Computed values

GGA-PBEsol gives tantalum at the titanium position in TiPtSi2 (space group Pmn21, #31) (25% Ta doping) an electronic DOS in a window of about ±0.4 eV centered on the Fermi energy of 0.438 states/eV per atom.
BLYP predicts that MgRuN2 (space group R3m) has a Fermi velocity averaged over the Fermi surface of 1.804 10⁵ m/s.
PBE+D3(BJ) predicts that ZrSnSSe3 (space group P3m1) has a computed widest band gap in the vicinity of the Fermi level of 0.366 eV and a computed E_LUMO − E_HOMO of 0.366 eV.
PET-OMat-S (machine-learned potential) predicts that Al5GaP2As4 (space group Cm) has a formation energy of -0.50 eV atom⁻¹.
GGA-PBE predicts that ordered In0.4Ga0.6As (space group C2, #5) (remark: doubtful: it includes the strain energy of another functional's geometry) has a formation energy of -0.29 eV atom⁻¹.
GGA-PBEsol predicts that NbMo (space group P2/m, #10) has an electronic DOS in a window of about ±0.2 eV centered on the Fermi energy of 0.613 states/eV per atom.
GGA-PBEsol gives the (001) surface of RuCo2 (space group C2/m) (11.4 Å film) a work function Φ of 4.51 eV.
r²SCAN predicts that a neutral He interstitial in K2ZrO3 (space group Pnma) (24-atom cell, from the pure elements) has a defect formation energy of 0.64 eV.
PET-OMat-S+D3(BJ) (machine-learned potential) gives ZrSnS2Se2 (space group Pm, #6) a volume per atom of 23.9 Å^3/atom.
GGA-PBE predicts that titanium at the tantalum position in AlTaN2O (space group Cc, #9) (sublattice concentration 1/6) has a net μ_spin per cell of 1 μB and a highest spin moment of any atom of 0.445 μB.
SevenNet-l3i5+D3(BJ) (machine-learned potential) predicts that ZrSn3S8 (space group C2/m, #12) has a formation energy of -0.80 eV atom⁻¹.
rVV10 predicts that a nanosheet of SnBiSbTe4 (space group R-3m, #166) (2 layers thick) has a valence band maximum below the vacuum level of 5.00 eV.